## Cr4NiGaC2 (P-6m2)
PET-OMat-S (machine-learned potential) results
volume: 10.7 Å³/atom

## orthorhombic ordered Ba0.25Ca0.75S (Cmmm)
DFT-r2SCAN results
volume: 25.7 Å³/atom

## LaEuTi2O6 (P4/mmm)
DFT-PBEsol results
lattice constant a: 3.896 Å
lattice constant c: 7.789 Å
density: 6.778 g/cm³
mean distance to the nearest neighbour: 2.103 Å

## monoclinic Sb2As2Te3 (Pm), under 6 GPa pressure
DFT (LDA) results
remark: doubtful
density of states within about 0.4 eV of the Fermi level: 0.221 states/eV per atom